First-principles data

formula  space group  functional  result
ordered In0.75Ga0.25  No. 225  r²SCAN  average Bader volume of In 25.2 Å³; average Bader volume of Ga 22.7 Å³
ordered EuGe0.75Si0.25  No. 25  r²SCAN  average Bader volume of Eu 22.4 Å³; average Bader volume of Ge 29.4 Å³; average Bader volume of Si 28.7 Å³
Y-Pd-Sn compound Y4PdSn3  No. 25  r²SCAN  average Bader volume of Y 17.8 Å³; average Bader volume of Pd 32.5 Å³; average Bader volume of Sn 36.1 Å³
Y6SnGe2S3  No. 12  r²SCAN  average Bader volume of Y 16.1 Å³; average Bader volume of Sn 38.4 Å³; average Bader volume of Ge 34.1 Å³; average Bader volume of S 29.7 Å³
barium yttrium copper oxide (Ba4YCu3O9)  No. 223  r²SCAN  average Bader volume of Ba 23.2 Å³; average Bader volume of Y 11.4 Å³; average Bader volume of Cu 12.9 Å³; average Bader volume of O 13.3 Å³
titanium tantalum carbide (Ti2Ta2C3)  No. 12  r²SCAN  average Bader volume of Ti 10.1 Å³; average Bader volume of Ta 13.7 Å³; average Bader volume of C 12.3 Å³
BaPb5Br12  C2/m  r²SCAN+rVV10  average Bader volume of Ba 28.1 Å³; average Bader volume of Pb 25.7 Å³; average Bader volume of Br 40.2 Å³
V-Mo-Fe compound V6MoFe5  No. 71  r²SCAN  average Bader volume of V 10.7 Å³; average Bader volume of Mo 17.9 Å³; average Bader volume of Fe 14.7 Å³
calcium zirconium boride (CaZrB4)  No. 191  r²SCAN  average Bader volume of Ca 12.0 Å³; average Bader volume of Zr 11.7 Å³; average Bader volume of B 10.9 Å³
CaMgPtGa2  Imm2  r²SCAN  average Bader volume of Ca 14.4 Å³; average Bader volume of Mg 6.5 Å³; average Bader volume of Pt 32.2 Å³; average Bader volume of Ga 23.8 Å³
MnFe(BO3)2  No. 2  r²SCAN+U  average Bader volume of Mn 7.8 Å³; average Bader volume of Fe 7.6 Å³; average Bader volume of B 1.4 Å³; average Bader volume of O 12.0 Å³
Fe-Pd-Pt compound Fe2Pd3Pt3  No. 47  r²SCAN  average Bader volume of Fe 10.1 Å³; average Bader volume of Pd 14.8 Å³; average Bader volume of Pt 17.3 Å³